First-principles data

AMSET without the carriers' screening of phonons (r2SCAN's bands fitted to HSE06's, with spin-orbit coupling) predicts that CdGaSbTe in R3m has an AMSET-calculated electron mobility μ$_{e}$ at room temperature of 6337 cm²/(V s), an AMSET power factor at room temperature and optimal electron doping of 7.3 μW/(cm K²), an AMSET-predicted Seebeck coefficient α at room temperature for 10¹⁹ cm⁻³ electron doping of -45 μV/K, a maximum figure of merit zT under electron doping at room temperature using an assumed lattice thermal conductivity of 0.19, an electron drift mobility along the second-best axis at room temperature from AMSET of 7915 cm²/(V s) and a polar optical phonon scattering rate of electrons in the pure crystal at room temperature of 5.1 per ps.
hybrid DFT (HSE06) gives rhombohedral RbPt$_{2}$S$_{3}$ in R$\bar{3}$m, #166 a cell volume per atom of 25 Å3/atom.